Within LDA (VWN), PdNiIn2 (Fm-3m) is found to have a density of states within about 0.2 eV of the Fermi level of 0.410 states/eV per atom and a mean Fermi velocity of 8.559 10⁵ m/s.
Within DFT (r2SCAN), Ge1 Si1 W2 (P2/m) (cell parameters taken from Ti2SiGe) is found to have a density of states within about 0.2 eV of the Fermi level of 0.789 states/eV per atom and a mean Fermi velocity of 4.640 10⁵ m/s.
Within DFT (r2SCAN), Ba2 Nb1 O6 Ti1 (Fm-3m) is found to have a density of states within about 0.2 eV of the Fermi level of 0.223 states/eV per atom.
Mg4YSc3Ir2 (Amm2) (-2.25% biaxial strain in the (010) plane, other dimensions held) was studied in DFT-PBEsol, where its density of states within about 0.2 eV of the Fermi level equals 0.493 states/eV per atom, its energy relative to the unstrained cell equals 8.734 meV/atom and its mean in-plane stress, positive in tension equals -3.190 GPa.
Within TM, Cu3 S2 (R32) (cell parameters taken from Pd3S2) (remark: doubtful: the average over energy may be far from the value at the Fermi level itself, and can even change the other way) is found to have a density of states within about 0.2 eV of the Fermi level of 1.113 states/eV per atom.
Within DFT-PBEsol, Pd5AlGe (P4/mmm) is found to have a density of states within about 0.2 eV of the Fermi level of 0.353 states/eV per atom, a shear modulus (Hill average) of 66.92 GPa, a Young's modulus (Hill average) of 178.6 GPa, an elastic constant C11 of 242.1 GPa, an elastic constant C12 of 143.7 GPa and an elastic constant C13 of 152.6 GPa.
Ge1 Zn3 (Pm-3m) was studied in WC, where its density of states within about 0.2 eV of the Fermi level equals 0.359 states/eV per atom.
Within PBEsol+SOC, Cd3 Co1 Ni2 (P4/mmm) is found to have a density of states within about 0.2 eV of the Fermi level of 0.736 states/eV per atom.
Co1 Fe2 (I4/mmm) was studied in r2SCAN+rVV10, where its density of states within about 0.2 eV of the Fermi level equals 0.350 states/eV per atom, its mean Fermi velocity equals 6.038 10⁵ m/s, its spin polarisation near the Fermi level equals -19.75 % and its largest spin moment on one atom equals 2.926 μB.
TiAu4Zn3 (P4/mmm) was studied in AM05, where its density of states within about 0.2 eV of the Fermi level equals 0.481 states/eV per atom.
Sc2 Te1 (I4/mmm) (-3% (001) biaxial strain) was studied in DFT (LDA), where its density of states within about 0.2 eV of the Fermi level equals 0.795 states/eV per atom, its energy relative to the unstrained cell equals 18.83 meV/atom and its mean in-plane stress, positive in tension equals -5.186 GPa.
Within LAK, Ge1 Si1 Sn2 (C2) (ε = +2.4% along [100], all other strain components zero) is found to have a density of states within about 0.2 eV of the Fermi level of 0.009 states/eV per atom, an energy relative to the unstrained cell of 5.537 meV/atom and a uniaxial stress, positive in tension of 2.465 GPa.